Simulation summary

## Y2HgAl [P4/mmm]
r²SCAN results
theoretical band gap: 0.00 eV

## cubic In₂Pu [No. 227]
HISS results
theoretical band gap: 0.00 eV

## rhombohedral RhCaCl₆ [No. 148], sheared by +1.12% between the [0001] and [112̄0] axes
r²SCAN results
theoretical band gap: 0.00 eV

## 1T-PtS₂, sheared by +1.12% between the [11̄00] and [0001] axes
HSE06+D3 results
theoretical band gap: 1.32 eV
expt.: unstrained PtS2 (P-3m1): band gap = 0.95 eV